Computed values

| compound | case | method | remark | share of sites whose stable charge is 0 [%] | share of sites whose stable charge is +2 [%] |
|---|---|---|---|---|---|
| an O vacancy in amorphous In-Zn oxide (In:Zn = 1:2) | 26 sampled sites that can trap electrons, Fermi level at the conduction band minimum | HISS | a learned potential made the glass; not checked against measurements | 58 | 42 |